Relaxed structures from a DFT study of La on Hf's site next to interstitial H in HfO2 (P21/c)

They can include metastable forms, forms that only their symmetry keeps from distorting, and reference structures, such as a clean host or a free molecule. Many lattices were held, and may come from another functional. Learned potentials proposed many of the starting structures, and made any amorphous part.

A supercell with the defect (1 H, 31 Hf, 1 La and 64 O atoms, charge -2), relaxed in r2SCAN:
97
Lattice="1.7293 0 -10.4475 9.3624 0 5.2101 -5.1136 -10.3633 0.0068" pbc="T T T"
O -1.296 -8.631 -9.612
Hf 0.385 -2.386 -9.325
Hf -2.452 -10.17 -8.9
O -0.772 -6.054 -8.654
O 4.372 -0.869 -8.633
O 1.067 -9.057 -7.982
O 1.04 -3.873 -7.938
O 1.527 -6.53 -7.784
O 1.574 -1.395 -7.698
O -1.662 -9.465 -7.011
O 3.352 -4.323 -7.026
Hf -0.015 -5.409 -6.758
Hf 5.082 -5.421 -6.753
Hf 5.112 -0.223 -6.735
Hf 2.177 -8.066 -6.415
Hf -2.898 -7.993 -6.271
Hf 2.2 -2.828 -6.296
Hf 7.277 -2.805 -6.3
O 3.824 -6.886 -6.199
O -1.174 -6.899 -6.006
O 3.918 -1.726 -6.04
O 5.874 -9.222 -5.384
O 0.579 -9.062 -5.336
O 0.613 -3.942 -5.322
O 5.689 -3.91 -5.328
O 6.278 -6.39 -5.187
O 1.172 -6.444 -5.118
O 1.108 -1.255 -5.08
O 6.21 -1.235 -5.104
O 3.063 -9.253 -4.931
O -2.177 -8.62 -4.387
O 8.021 -3.472 -4.423
O 2.876 -3.36 -4.371
Hf -0.414 -7.55 -4.128
Hf -0.468 -2.383 -4.118
Hf 4.656 -2.358 -4.127
La 4.45 -7.671 -4.046
Hf -3.365 -10.125 -3.665
Hf 1.779 -10.088 -3.662
Hf 6.845 -5.002 -3.704
Hf 1.727 -4.922 -3.675
O -1.65 -6.041 -3.42
O 3.507 -5.735 -3.423
O 3.463 -0.858 -3.419
O 8.589 -0.933 -3.346
H 2.084 -8.073 -3.188
O 0.073 -9.068 -2.706
O 0.154 -3.804 -2.688
O 5.316 -3.821 -2.706
O 5.408 -9.192 -2.571
O 0.616 -6.438 -2.513
O 0.648 -1.297 -2.461
O 5.775 -1.349 -2.506
O 5.861 -6.455 -2.389
O -2.626 -9.501 -1.784
O 7.632 -4.323 -1.808
O 2.458 -9.699 -1.679
O 2.433 -4.311 -1.708
Hf -0.907 -5.391 -1.511
Hf 4.222 -5.339 -1.517
Hf 9.369 -0.275 -1.483
Hf 4.218 -0.216 -1.532
Hf 1.389 -7.997 -1.246
Hf 6.454 -2.814 -1.1
Hf 1.288 -2.775 -1.046
O 3.134 -6.967 -0.945
O -2.058 -6.912 -0.815
O 8.2 -1.82 -0.81
O 3.025 -1.719 -0.791
O -0.241 -9.101 -0.142
O 4.874 -9.11 -0.078
O -0.265 -3.937 -0.088
O 4.864 -3.908 -0.099
O 0.274 -6.435 0.069
O 5.35 -6.43 0.134
O 5.359 -1.272 0.08
O 0.221 -1.304 0.168
O 2.076 -8.602 0.69
O 7.165 -3.462 0.818
O 2.045 -3.419 0.852
Hf -1.303 -7.553 1.05
Hf 3.788 -7.561 1.056
Hf 3.801 -2.375 1.091
Hf 0.92 -10.115 1.418
Hf 0.89 -4.972 1.507
Hf 5.994 -4.974 1.534
O 2.646 -6 1.716
O 7.731 -0.873 1.745
O 4.434 -9 2.485
O 4.42 -3.84 2.511
O 4.916 -6.518 2.704
O 4.955 -1.331 2.712
O 1.736 -9.382 3.143
O 6.725 -4.31 3.427
Hf 8.421 -0.197 3.688
Hf 5.558 -7.984 4.138
O 7.272 -1.711 4.414

A supercell with the defect (1 H, 31 Hf, 1 La and 64 O atoms, charge -2), relaxed in HSE06:
97
Lattice="1.7293 0 -10.4475 9.3624 0 5.2101 -5.1136 -10.3633 0.0068" pbc="T T T"
O -1.285 -8.649 -9.632
Hf 0.382 -2.387 -9.326
Hf -2.446 -10.171 -8.901
O -0.782 -6.07 -8.638
O 4.361 -0.887 -8.613
O 1.081 -9.058 -7.987
O 1.049 -3.878 -7.947
O 1.516 -6.531 -7.777
O 1.564 -1.399 -7.691
O -1.651 -9.45 -7.031
O 3.363 -4.307 -7.042
Hf -0.02 -5.409 -6.758
Hf 5.078 -5.422 -6.756
Hf 5.107 -0.224 -6.734
Hf 2.186 -8.066 -6.414
Hf -2.892 -7.995 -6.271
Hf 2.206 -2.83 -6.297
Hf 7.283 -2.808 -6.302
O 3.815 -6.873 -6.183
O -1.186 -6.882 -5.988
O 3.907 -1.707 -6.02
O 5.881 -9.222 -5.391
O 0.586 -9.057 -5.344
O 0.624 -3.936 -5.332
O 5.7 -3.906 -5.338
O 6.27 -6.39 -5.185
O 1.154 -6.437 -5.112
O 1.096 -1.256 -5.074
O 6.2 -1.233 -5.097
O 3.062 -9.236 -4.923
O -2.165 -8.639 -4.406
O 8.032 -3.488 -4.44
O 2.89 -3.381 -4.39
La 4.463 -7.668 -4.05
Hf -0.413 -7.55 -4.128
Hf -0.474 -2.382 -4.119
Hf 4.654 -2.356 -4.127
Hf -3.36 -10.124 -3.666
Hf 1.785 -10.083 -3.665
Hf 6.851 -5.001 -3.705
Hf 1.73 -4.919 -3.674
O -1.66 -6.059 -3.401
O 3.492 -5.757 -3.404
O 3.45 -0.878 -3.399
O 8.584 -0.943 -3.34
H 2.07 -8.059 -3.196
O 0.078 -9.075 -2.709
O 0.161 -3.804 -2.696
O 5.326 -3.825 -2.717
O 5.417 -9.195 -2.579
O 0.608 -6.438 -2.504
O 5.762 -1.35 -2.497
O 0.639 -1.296 -2.455
O 5.852 -6.454 -2.384
O -2.617 -9.486 -1.801
O 7.642 -4.307 -1.826
O 2.474 -9.683 -1.702
O 2.446 -4.285 -1.729
Hf -0.911 -5.392 -1.51
Hf 4.217 -5.34 -1.52
Hf 9.369 -0.277 -1.488
Hf 4.215 -0.215 -1.531
Hf 1.392 -8.001 -1.247
Hf 6.456 -2.816 -1.101
Hf 1.293 -2.774 -1.045
O 3.117 -6.948 -0.924
O -2.068 -6.898 -0.797
O 8.185 -1.799 -0.794
O 3.013 -1.699 -0.768
O -0.23 -9.101 -0.146
O 4.885 -9.108 -0.086
O -0.253 -3.936 -0.096
O 4.873 -3.906 -0.108
O 0.259 -6.433 0.079
O 5.34 -6.431 0.14
O 5.35 -1.272 0.09
O 0.214 -1.306 0.175
O 2.087 -8.621 0.678
O 7.175 -3.481 0.8
O 2.055 -3.436 0.835
Hf -1.306 -7.553 1.051
Hf 3.784 -7.561 1.054
Hf 3.797 -2.376 1.091
Hf 0.925 -10.115 1.422
Hf 0.893 -4.972 1.507
Hf 6 -4.977 1.533
O 2.635 -6.017 1.732
O 7.72 -0.89 1.765
O 4.444 -9.003 2.477
O 4.432 -3.844 2.501
O 4.906 -6.518 2.709
O 4.941 -1.334 2.722
O 1.742 -9.379 3.144
O 6.734 -4.297 3.411
Hf 8.421 -0.202 3.688
Hf 5.563 -7.985 4.137
O 7.268 -1.704 4.427

A supercell with the defect (1 H, 31 Hf, 1 La and 64 O atoms, charge -2), relaxed in PBEsol:
97
Lattice="1.7293 0 -10.4475 9.3624 0 5.2101 -5.1136 -10.3633 0.0068" pbc="T T T"
O -1.293 -8.633 -9.616
Hf 0.385 -2.38 -9.325
Hf -2.453 -10.166 -8.9
O -0.774 -6.055 -8.652
O 4.369 -0.872 -8.63
O 1.067 -9.057 -7.982
O 1.041 -3.871 -7.937
O 1.527 -6.53 -7.784
O 1.573 -1.394 -7.701
O -1.658 -9.463 -7.015
O 3.356 -4.321 -7.03
Hf -0.013 -5.414 -6.756
Hf 5.083 -5.426 -6.753
Hf 5.113 -0.229 -6.735
Hf 2.175 -8.068 -6.41
Hf -2.899 -7.997 -6.272
Hf 2.197 -2.833 -6.298
Hf 7.274 -2.811 -6.301
O 3.817 -6.88 -6.189
O -1.176 -6.9 -6.004
O 3.915 -1.725 -6.038
O 5.874 -9.22 -5.38
O 0.582 -9.063 -5.335
O 0.613 -3.94 -5.322
O 5.691 -3.913 -5.327
O 6.274 -6.394 -5.186
O 1.168 -6.44 -5.122
O 1.109 -1.255 -5.083
O 6.21 -1.234 -5.107
O 3.074 -9.241 -4.922
O -2.172 -8.622 -4.389
O 8.024 -3.474 -4.425
O 2.882 -3.367 -4.377
La 4.464 -7.666 -4.054
Hf -0.406 -7.547 -4.125
Hf -0.465 -2.377 -4.117
Hf 4.66 -2.353 -4.127
Hf -3.364 -10.12 -3.667
Hf 1.777 -10.077 -3.663
Hf 6.842 -4.998 -3.705
Hf 1.727 -4.919 -3.675
O -1.65 -6.043 -3.418
O 3.503 -5.749 -3.418
O 3.46 -0.863 -3.416
O 8.586 -0.931 -3.348
H 2.057 -8.063 -3.21
O 0.064 -9.071 -2.702
O 0.155 -3.804 -2.687
O 5.316 -3.821 -2.707
O 5.41 -9.186 -2.573
O 0.618 -6.437 -2.512
O 0.648 -1.299 -2.465
O 5.776 -1.348 -2.507
O 5.861 -6.457 -2.391
O -2.626 -9.504 -1.785
O 7.634 -4.322 -1.81
O 2.467 -9.685 -1.692
O 2.439 -4.308 -1.714
Hf -0.906 -5.395 -1.51
Hf 4.224 -5.347 -1.517
Hf 9.372 -0.276 -1.487
Hf 4.22 -0.223 -1.53
Hf 1.38 -8.001 -1.243
Hf 6.453 -2.819 -1.101
Hf 1.286 -2.781 -1.048
O 3.125 -6.964 -0.937
O -2.062 -6.912 -0.812
O 8.195 -1.812 -0.808
O 3.022 -1.72 -0.788
O -0.241 -9.101 -0.141
O 4.875 -9.11 -0.078
O -0.265 -3.938 -0.086
O 4.867 -3.91 -0.098
O 0.272 -6.435 0.069
O 5.349 -6.43 0.131
O 5.358 -1.272 0.08
O 0.22 -1.301 0.164
O 2.079 -8.608 0.689
O 7.17 -3.463 0.815
O 2.048 -3.422 0.848
Hf 3.789 -7.557 1.056
Hf -1.301 -7.549 1.052
Hf 3.803 -2.373 1.091
Hf 0.916 -10.112 1.421
Hf 0.887 -4.967 1.507
Hf 5.994 -4.971 1.532
O 2.641 -6.004 1.722
O 7.727 -0.875 1.752
O 4.433 -9.001 2.487
O 4.42 -3.841 2.511
O 4.916 -6.52 2.702
O 4.954 -1.334 2.709
O 1.737 -9.383 3.15
O 6.727 -4.309 3.424
Hf 8.425 -0.205 3.69
Hf 5.557 -7.989 4.136
O 7.269 -1.712 4.417

A supercell with the defect (1 H, 31 Hf, 1 La and 64 O atoms, charge -2), relaxed in RPBE:
97
Lattice="1.7293 0 -10.4475 9.3624 0 5.2101 -5.1136 -10.3633 0.0068" pbc="T T T"
O -1.32 -8.595 -9.577
Hf 0.385 -2.38 -9.323
Hf -2.462 -10.166 -8.898
O -0.748 -6.017 -8.69
O 4.395 -0.831 -8.672
O 1.048 -9.053 -7.975
O 1.026 -3.862 -7.927
O 1.543 -6.532 -7.794
O 1.589 -1.388 -7.708
O -1.689 -9.502 -6.975
O 3.329 -4.355 -6.994
Hf -0.011 -5.411 -6.76
Hf 5.083 -5.422 -6.749
Hf 5.115 -0.225 -6.738
Hf 2.172 -8.068 -6.412
Hf 2.194 -2.826 -6.295
Hf 7.271 -2.801 -6.297
O 3.847 -6.916 -6.223
O 3.941 -1.765 -6.077
O -1.151 -6.935 -6.042
O 5.855 -9.215 -5.369
O 0.569 -9.071 -5.324
O 0.602 -3.956 -5.31
O 5.675 -3.919 -5.316
O 6.281 -6.395 -5.186
O 1.2 -6.454 -5.124
O 1.125 -1.251 -5.09
O 6.222 -1.232 -5.113
O 3.071 -9.255 -4.927
O -2.201 -8.583 -4.353
O 8 -3.44 -4.391
O 2.848 -3.322 -4.334
Hf -0.416 -7.548 -4.13
Hf -0.46 -2.385 -4.118
Hf 4.658 -2.36 -4.128
La 4.438 -7.667 -4.046
Hf -3.367 -10.124 -3.663
Hf 1.774 -10.083 -3.655
Hf 6.839 -5.005 -3.704
Hf 1.729 -4.931 -3.674
O -1.629 -6.002 -3.456
O 3.537 -5.705 -3.461
O 3.489 -0.819 -3.458
O 8.597 -0.91 -3.357
H 2.103 -8.086 -3.178
O 0.059 -9.055 -2.7
O 0.144 -3.803 -2.677
O 5.303 -3.816 -2.694
O 5.386 -9.177 -2.569
O 0.627 -6.443 -2.524
O 5.789 -1.352 -2.518
O 0.664 -1.303 -2.471
O 5.872 -6.466 -2.404
O 7.61 -4.361 -1.773
O -2.649 -9.538 -1.747
O 2.409 -4.364 -1.671
O 2.421 -9.733 -1.632
Hf -0.905 -5.389 -1.511
Hf 4.226 -5.343 -1.517
Hf 9.363 -0.271 -1.479
Hf 4.22 -0.219 -1.533
Hf 1.385 -7.994 -1.242
Hf 6.455 -7.992 -1.062
Hf 6.453 -2.814 -1.099
O 3.164 -7.005 -0.98
Hf 1.287 -2.781 -1.047
O -2.04 -6.944 -0.85
O 8.232 -1.864 -0.845
O 3.05 -1.765 -0.834
O -0.258 -9.104 -0.135
O 4.858 -9.114 -0.067
O -0.284 -3.939 -0.077
O 4.852 -3.915 -0.088
O 0.291 -6.432 0.056
O 5.365 -6.425 0.124
O 5.371 -1.272 0.068
O 0.232 -1.296 0.154
O 2.052 -8.559 0.72
O 2.022 -3.383 0.885
O 7.143 -3.422 0.854
Hf -1.3 -7.553 1.047
Hf 3.791 -7.557 1.058
Hf 3.803 -2.374 1.091
Hf 0.917 -10.115 1.413
Hf 0.888 -4.971 1.507
Hf 5.989 -4.969 1.536
O 2.669 -5.962 1.683
O 7.762 -0.836 1.701
O 4.421 -8.994 2.498
O 4.402 -3.83 2.524
O 4.929 -6.519 2.698
O 4.977 -1.328 2.699
O 1.726 -9.4 3.152
O 6.704 -4.338 3.459
Hf 8.429 -0.195 3.685
Hf 5.55 -7.982 4.144
O 7.285 -1.73 4.387
